Within a mean-field microkinetic model on optB88-vdW//rev-vdW-DF2 (worse than guessing on published processes), thermal Ni(CH2CHCH2)Cp/O2/CH3OH ALD of Ni on Ni(111) (doses: 10 Pa for 2 s then 100 Pa for 10 s then 100 Pa for 10 s, with 5 s purges) (remark: this model missed its lab check; the model has no sink for the precursor's carbon, so any that stays limits growth; saturation is unsure, as dense layers rebuild the surface) is found to have a lowest temperature of the ALD window (scanned from 50 to 400 °C) of 250 °C.
Within a mean-field microkinetic model on RPBE//rev-vdW-DF2 (worse than guessing on published processes), thermal ALD of MoSi2 on Mo/Si-terminated tetragonal MoSi2(110) from MoBr4, then SiH2I2 (doses: 10 Pa for 2 s then 100 Pa for 10 s, with 5 s purges) (remark: this model missed its lab check; growth from the precursor alone may be false; some by-products' volatility is assumed; a dose's limit may be the assumed depth at some temperatures) is found to have a lowest temperature of the ALD window (scanned from 50 to 400 °C) of 175 °C and a highest temperature of the ALD window (scanned from 50 to 400 °C) of 400 °C.
thermal atomic layer deposition of CoSi2 from CoCl2 followed by SiH3N(CH3)2 on the Si-terminated CoSi2(111) surface (doses: 10 Pa for 2 s then 100 Pa for 10 s, with 5 s purges) was studied in a mean-field microkinetic model on rev-vdW-DF2 (worse than guessing on published processes) (remark: this model missed its lab check; growth may be false or begin too cold, as the functionals may put it too far downhill; growth from the precursor alone may be false; some by-products' volatility is assumed; saturation is unsure, as dense layers rebuild the surface; rests on which adsorbates are assumed to crowd each other; the precursor would condense; the film may be impure; a dose's limit may be the assumed depth at some temperatures; near this end, growth may be false, as a reactant would probably just condense; near this end, the cycles swing, perhaps falsely, and their mean is taken), where its lowest temperature of the ALD window (scanned from 50 to 400 °C) equals 225 °C.